cesium vanadium fluoride (CsVF₅) (C2/c, monoclinic); r2SCAN+U; magnetic moment per atom: 0.14 μB per atom
intermetallic TiVW₂ (Immm, orthorhombic); DFT (r2SCAN); width of the hyperbolic region: 0.00 eV; mean imaginary part of the interband dielectric function from 800 to 2500 nm: 46
intermetallic IrCuZn₂ (I4/mmm, tetragonal); DFT (r2SCAN); density of states at the Fermi level with spin-orbit coupling: 0.27 per eV per atom; E_coh (SOC): 3.50 eV per atom
Ag2Co3(P2O7)2 (P-1); r2SCAN+U; K_0: 104 GPa
Cs2Fe2O(PO4)2 (P-1); r2SCAN+U; heat of formation: -2.28 eV per atom
NaMnAlF6 (P-31c); r2SCAN+U; electron effective mass in the ab plane: 0.57 m0; electron effective mass along c: 0.62 m0
sodium strontium osmium chloride (Na₂SrOsCl₈) (P2/m, monoclinic); r2SCAN+rVV10; osmium 5d occupation number per atom: 6.0; VBM-referenced center of mass of the occupied Os 5d partial DOS: -3.32 eV; chlorine 3p occupation number per atom: 5.5; VBM-referenced center of mass of the occupied Cl 3p partial DOS: -2.66 eV
zirconium beryllium arsenide (Zr₂BeAs) (P2₁/m, monoclinic); DFT (r2SCAN); Zr 4d contribution to N(E_F) in states per eV per Zr atom: 0.78; As 4s contribution to N(E_F) in states per eV per As atom: 0.004; As 4p contribution to N(E_F) in states per eV per As atom: 0.054